DFT results

crystal  symmetry  theory  remark  mixing enthalpy with respect to Cmmm Ta₃Rh₅ and Cmmm Ta₃Co₅ [meV/atom]
Ta3Co4Rh  Cmmm  SevenNet-0 (machine-learned potential)  doubtful: the cell and its end members may not have kept one structure  24.53